Simulation summary

Q: What does r2SCAN+rVV10 give for trihydrido(trimethylamine)aluminium adsorbed on a-Si$_{3}$N$_{4}$ slab terminated by NH$_{2}$ (4.3 nm⁻²) and NH (4.3 nm⁻²) (supercell area of 1.16 nm²) (remark: one patch of a glass that a learned potential made; the slab has a lower form)?
A: The minimum Al(molecule)–N(surface) distance is 2.13 Å, the maximum Al-N bond elongation upon adsorption is 9 % and the net Bader charge of the adsorbed molecule is 0.04 e.